Simulation summary

At the r2SCAN meta-GGA level, cubic NaBa4Re3O12 in Im-3m shows a Ba 5p orbital occupancy per atom of 5.9, a normalized first moment of the occupied Ba 5p projected density of states about the VBM of -12.82 eV, a Re 5d orbital occupancy per atom of 4.4, a normalized first moment of the occupied Re 5d projected density of states about the VBM of -4.74 eV, an O 2p orbital occupancy per atom of 5.0 and a normalized first moment of the occupied O 2p projected density of states about the VBM of -4.65 eV.

According to r2SCAN meta-GGA, tetragonal CrRu4Ga3 in I4/mmm has a Ga 4p orbital occupancy per atom of 2.1 and an E_F-referenced center of mass of the occupied Ga 4p partial DOS of -3.76 eV.